Calculated properties

r²SCAN run on wurtzite GaN (space group P6_3mc), pair made of substitutional manganese on the gallium site and substitutional boron on the gallium site, charge +1, C1 symmetry, local vibrational mode: the 8th highest of 10, in a phonon gap (remark: its lab check passed, but had no case like this) finished: change in harmonic wavenumber when the defect's boron-11 atom is replaced by boron-10 = 3.7 1/cm